First-principles data

At the DFT-r2SCAN level, a (041)-oriented Ti2Zn5Ge surface (space group #55) shows a vacuum work function of 4.36 eV.
According to DFT-r2SCAN, BaSrInNbO6 (space group #216) has a high-frequency dielectric constant ε∞ (r2SCAN) of 4.39.
According to DFT-r2SCAN, ordered Sc0.5Ga0.5N (space group #26) has a magnetization M of 0.00 Bohr magnetons per atom.
At the r²SCAN+rVV10 level, a neutral Te monovacancy in YAgTe2 (space group #113) (Te-rich) shows a formation enthalpy of 3.09 eV.
According to DFT-PBEsol, FeB-type YPt (space group Pnma) has a volume of 21.4 Å³ per atom.
At the r²SCAN+rVV10 level, Mn3FeGe2 (space group #38) (spin-restricted) shows a volumetric mass density of 8.70 g/cm^3, a cohesive energy per atom of 3.47 eV/atom and an electronic density of states at the Fermi level N(EF) of 1.278 per eV per atom.
At the the study of a defect (r²SCAN, against HSE06's band edges) level, a substitutional Ge impurity at the As site in AuAsO4 (space group #15) shows a defect formation energy (DFE) with EF at the center of the band gap, under defect-favoring growth conditions of 2.15 eV.
According to DFT-r2SCAN, Sc2Al3 (space group #43) has a volume of 19.2 Å³ per atom.